LaFeGe3 in I4mm, -0.75% biaxial strain in the (001) plane by hybrid DFT (HSE06) => lowest zone-center optical phonon frequency (negative if imaginary) 102.6 cm-1
trigonal TiCrSiC3 in #156 by hybrid DFT (HSE06) => elastic constant C44 5.51 GPa, maximum site-projected spin moment 2.112 Bohr magnetons, Poisson's ratio (Hill) 0.399
orthorhombic AgLiAu6 in #65 by rev-vdW-DF2 (remark: doubtful: it includes the strain energy of another functional's geometry) => enthalpy of formation -0.2 eV per atom
tetragonal V4Ta2ZrHfGe4 in #107 by DFT-PBEsol => lowest zone-center optical phonon frequency (negative if imaginary) 85.08 cm-1
tetragonal SnIn2S in #122 by revTPSS (remark: doubtful: it includes the strain energy of another functional's geometry) => enthalpy of formation -0.1 eV per atom
1T-PtSe2, uniaxially strained by +1% along [11-20] by HSE06+D3(BJ) (remark: doubtful: it relaxed to a cell whose proportions differ from the given one's by over 8%) => theoretical band-gap energy 0.0 eV; vs expt.: PtSe2 (1T, P-3m1): band gap = 0.62 eV (film, bilayer, scanning tunneling spectroscopy)
monoclinic Al3GaAs3Sb in #8, (100) in-plane biaxial strain of -0.5% by GFN1-xTB (tight binding) => cell volume per atom 23 Å³ per atom
rhombohedral Al5In2As6Sb in #160, (0001) in-plane biaxial strain of -1.5% by DFT-PBEsol => energy relative to the unstrained structure 4.216 meV/atom, half-trace of the in-plane stress tensor (compression negative) -1.911 GPa